Simulation summary

trigonal W-Mo compound WMo2 [P-3m1, trigonal] by DFT (PBE) -> density of states within about 0.2 eV of the Fermi energy 0.552 states/eV per atom, Fermi velocity averaged over the Fermi surface 7.647 10⁵ m/s
tetragonal Ni-Au-Mg compound NiAuMg2 [P4/mmm, tetragonal], +1% biaxial strain in the (110) plane by optB86b-vdW -> density of states within about 0.2 eV of the Fermi energy 0.466 states/eV per atom, Fermi velocity averaged over the Fermi surface 6.755 10⁵ m/s
hexagonal ordered Ta0.5Nb0.5C [P-6m2, hexagonal] by DFT (PBE) -> density of states within about 0.2 eV of the Fermi energy 0.830 states/eV per atom, Fermi velocity averaged over the Fermi surface 3.296 10⁵ m/s
monoclinic ordered NiSi0.25Ge0.75 [Pm, monoclinic], +1% biaxial strain in the (001) plane by DFT (PBEsol) -> density of states within about 0.2 eV of the Fermi energy 0.281 states/eV per atom, strain energy per atom 1.904 meV per atom, half-trace of the in-plane stress tensor (compression negative) 2.385 GPa
trigonal Cd3SSe2 [P-3m1, trigonal] by DFT (PBEsol) (remark: doubtful) -> density of states within about 0.2 eV of the Fermi energy 0.147 states/eV per atom
tetragonal Pt6GeIn [P4/mmm, tetragonal], at 1.5 GPa by r2SCAN meta-GGA -> density of states within about 0.2 eV of the Fermi energy 0.477 states/eV per atom
cubic ErS (erbium sulfide) [F-43m, cubic], -2.25% biaxial strain in the (001) plane, other dimensions held by DFT (PBE) -> density of states within about 0.2 eV of the Fermi energy 2.745 states/eV per atom, Fermi velocity averaged over the Fermi surface 0.678 10⁵ m/s, spin polarization near the Fermi level -77.90 %, largest on-site spin moment 2.327 Bohr magnetons, strain energy per atom -3.516 meV per atom, half-trace of the in-plane stress tensor (compression negative) -2.349 GPa
orthorhombic VMo3P4 (vanadium molybdenum phosphide) [Pmm2, orthorhombic], +2% uniaxial strain along [001] by DFT-LDA -> density of states within about 0.2 eV of the Fermi energy 0.570 states/eV per atom
monoclinic TaNbC (tantalum niobium carbide) [P2/m, monoclinic] by DFT (PBE) -> density of states within about 0.2 eV of the Fermi energy 0.301 states/eV per atom
tetragonal VZr2N3 (vanadium zirconium nitride) [I4/mmm, tetragonal] by DFT (PBE) -> density of states within about 0.2 eV of the Fermi energy 0.511 states/eV per atom, spin polarization near the Fermi level 32.91 %, largest on-site spin moment 1.474 Bohr magnetons, direction-averaged Drude plasma frequency 5.631 eV, in-plane Drude plasma frequency 6.470 eV, Drude ħω_p (c-axis component) 3.378 eV
orthorhombic Fe-Pt-Ni compound FePtNi [Imm2, orthorhombic], on the lattice of FeCoNi by BLYP -> density of states within about 0.2 eV of the Fermi energy 0.863 states/eV per atom, Fermi velocity averaged over the Fermi surface 3.475 10⁵ m/s, spin polarization near the Fermi level -30.55 %, largest on-site spin moment 2.663 Bohr magnetons
ZnSiN2 [P-6m2] by optB88-vdW -> density of states within about 0.2 eV of the Fermi energy 0.280 states/eV per atom, Fermi velocity averaged over the Fermi surface 4.667 10⁵ m/s